First-principles data

HSE06 hybrid DFT gives half-Heusler HfIrSb a calculated band gap of 1.73 eV.

PBE0-1/3+SOC gives Ag3Tl2BiO6 (C2/m) (+1.6% biaxial strain in the (100) plane) a calculated band gap of 3.37 eV.

HISS predicts that monoclinic In2PbGeI4Br2 (Cm) has a calculated band gap of 2.10 eV.

HSE06 hybrid DFT predicts that orthorhombic Ca2Si3 (Immm) has a calculated band gap of 0.00 eV.

HSE06 hybrid DFT predicts that SrSnS2 (Cm) has a calculated band gap of 0.88 eV.

r2SCAN+rVV10 predicts that SnSTe (P63mc) (+2% uniaxial strain along [1-100]) has a calculated band gap of 0.00 eV.

r2SCAN meta-GGA gives triclinic Ga2AsPS6Se2 (P1) a calculated band gap of 1.86 eV.

Experiment gives unstrained MgSe (zinc blende, F-43m) a band gap of 4.05 eV (300 K). SCAN0 predicts that B1 magnesium selenide ((001) plane strained biaxially by -1%) has a calculated band gap of 3.73 eV.

v2-sregTM gives tetragonal ScSbSe (P4/nmm) (+4.5% uniaxial strain parallel to [001]) a calculated band gap of 0.00 eV.

Measurements on unstrained V3Ge (A15, Pm-3n) find a band gap of 0 eV (a metal, no gap). HSEsol predicts that A15 V3Ge (Pm-3n) (under +1.2% shear between [001] and [110]) has a calculated band gap of 0.00 eV.

HSE06 hybrid DFT gives tetragonal Mg6LaSc (P4/mmm) a calculated band gap of 0.00 eV.

WC gives CaAg2O4 (I41/a) a calculated band gap of 0.90 eV.

HSE06 hybrid DFT gives tetragonal ordered CdSn0.5Si0.5P2 (I-42m) a calculated band gap of 0.98 eV.

HSE06 hybrid DFT gives orthorhombic Rb4PdPtH4 (Cmmm) a calculated band gap of 1.78 eV.

DFT (PBEsol) predicts that HfPdGe (F-43m) has a calculated band gap of 0.60 eV.

DFT (PBEsol) gives orthorhombic aluminum tetraoxycarbide (Al4CO4) (Cmc21) (+1% uniaxial strain parallel to [010]) a calculated band gap of 3.78 eV.